wolframite-type FeVO4 [P2/c], neutral Fe vacancy, 24-atom cell by PBEsol (remark: not the ground state; doubtful: the cell isn't fully relaxed) -> net magnetic moment of the simulation cell (spin only) 10 μ_B, largest local magnetic moment (spin contribution) 3.609 μ_B
MgV2Rh3 [P4/mmm], (110)-oriented surface, 8.0 Å thick layer by HSE06 (remark: doubtful: it includes the strain energy of another functional's geometry) -> surface energy 1.99 J/m^2
Y4AsTe3 [Cmmm], neutral interstitial N atom, calculated in a cell of 32 atoms by r2SCAN -> DOS within ~0.4 eV of EF 0.374 states/eV per atom
Pt4Si [P4/nmm], neutral vacancy on the Pt sublattice (12-fold site), Si-rich environment, 40 atoms per supercell by r²SCAN+rVV10 -> formation energy E_f 0.75 eV
ramsdellite titania [Pnma], Se replacing O (site 1 of 2), sublattice concentration 1/16 by PBEsol -> substitution energy E_sub 4.66 eV
Pb5Sn3S4Se4 [Pmm2], As replacing S (site 3 of 4), x_As = 25% by PBEsol -> computed E_LUMO − E_HOMO 0.000 eV
CaOCl, neutral vacancy on the O sublattice in a sheet, calculated in a cell of 24 atoms by HISS -> VBM depth below vacuum 9.34 eV
Pd3Tl2S2 [R-3m] by r2SCAN -> formation energy from the elements -0.44 eV/atom
MoFe2Al [Fm-3m], (110) surface, 8.2 Å film by PBEsol+DMFT (remark: not the ground state) -> highest long-lived on-site d-electron moment in the paramagnetic (PM) phase 0.552 μ_B, largest instantaneous d-shell moment m_inst 1.880 μ_B, ratio of the quasiparticle effective mass to the band mass 1.563
La2PdZn [P21/m], Mg replacing Zn, sublattice concentration 1/8 by optB88-vdW (remark: doubtful: it includes the strain energy of another functional's geometry) -> substitution energy E_sub 0.80 eV
Nb2WMo4 [R3m], Ta substituting for Nb (site 1 of 2), 1 in 8 by HISS -> DOS within ~0.4 eV of EF 0.361 states/eV per atom
IrPt2CuAl8 [C222], neutral Cu on the Pt site (next to 8 Al and 2 Ir), calculated in a cell of 36 atoms by HSE06 -> DOS within ~0.4 eV of EF 0.343 states/eV per atom
Y2GaSnGe [P21/m], neutral Ga vacancy, 30-atom cell by rev-vdW-DF2 -> DOS within ~0.4 eV of EF 0.547 states/eV per atom
HfZr2Ru3 [P-3m1], (10-10)-oriented surface, 7.9 Å thick layer by WC -> work function Φ 3.23 eV
PtPd4MgGe [P4/mmm] by v2-sregTM -> computed bandgap energy 0.00 eV
RhCo4Ga5 [P4/mmm] by r2SCAN -> net magnetization 0.21 μB per atom